Computed values

Within r²SCAN, ruthenium at the Σ13 (431)[-111] symmetric tilt boundary of body-centered cubic Mo (one Mo atom replaced by solute per 1.01 nm² of GB, 2.3 Å from the boundary plane) (remark: this method missed its lab check) is found to have a segregation energy from a substitutional site in bulk Mo (negative if bound) of -0.46 eV.